Computed values

When a pair made of arsenic incorporated on the silicon sublattice and zirconium incorporated on the silicon sublattice in α-quartz SiO2 [P3221, trigonal] (μ_tot(q = 0) = 1 μB, μ_tot(q = -1) = 0 μB) is calculated with DD-r²SCAN (remark: one charge is never the lowest (negative U); such values missed their lab check), the photon energy of vertical emission on electron capture at charge 0, if radiative is 2.75 eV, the vertical absorption energy for exciting an electron from the defect at charge -1 to the conduction band is 7.15 eV, the photon energy of vertical emission on hole capture at charge -1, if radiative is 3.43 eV and the E_abs for hole photoemission to the valence band from q = 0 (vertical) is 7.83 eV.